Calculated properties

ordered Si0.5Sn0.5 (I-4m2, tetragonal) was studied in DFT (PBE), where its energy of formation equals 0.44 eV per atom. Within DFT (PBE), Ti3Cr9Si4 (Pm) is found to have an energy of formation of -0.37 eV per atom. Ho2Pr2Ni13B4 (Cmmm, orthorhombic) was studied in DFT (PBE), where its energy of formation equals -0.34 eV per atom. Pb2SSe (Pmm2) was studied in DFT (PBE), where its energy of formation equals -0.55 eV per atom.